Compound & Case & Theory & Remark & Result \\
\hline
N* on Mo(100) & N coverage 10.1 atoms/nm² (8 per cell), most weakly bound adatom at its most stable site, the rest staying adsorbed & rev-vdW-DF2 & - & magnitude of the largest host-atom displacement from all N in the simulation cell 0.36 Å; energy needed to deform the host lattice to accommodate all N atoms in the cell 3.97 eV \\
subsurface interstitial O under the Al-terminated RuAl(100) surface & the most weakly bound atom of an adsorbed layer of 5.6 O atoms/nm² (4 per cell), with the others left on the surface, most stable site up to 2.15 Å deep & rev-vdW-DF2 & metastable, as a structure with another adatom moved lies lower & magnitude of the largest host-atom displacement from all O in the simulation cell 0.59 Å; energy needed to deform the host lattice to accommodate all O atoms in the cell 3.69 eV \\
H in a subsurface interstice of ferromagnetic Ni(100) & H in its lowest-energy position at depths up to 2.15 Å, 1.8 atoms nm⁻² & rev-vdW-DF2 & - & maximum atomic displacement d_max in the host 0.07 Å; energy penalty for host lattice deformation 0.07 eV \\
saddle-point configuration for an inward O hop at the Ru(10-11) surface & 15.1 O/nm² (10/cell), weakest-bound adatom, surface ↔ subsurface (≤ 2.15 Å deep), most stable site of each, rest on the surface & rev-vdW-DF2 & the highest saddle may be that of a move along the surface & magnitude of the largest host-atom displacement from all O in the simulation cell 0.53 Å; energy needed to deform the host lattice to accommodate all O atoms in the cell 2.48 eV \\
saddle point for B migration into the Si/Ti-terminated (210) surface of TiSi & axes b < c < a, 1.0 B atoms/nm², between its most stable site up to 2.15 Å deep and that 2.15 to 4.3 Å deep & rev-vdW-DF2 & - & maximum atomic displacement d_max in the host 0.57 Å; energy penalty for host lattice deformation 1.26 eV \\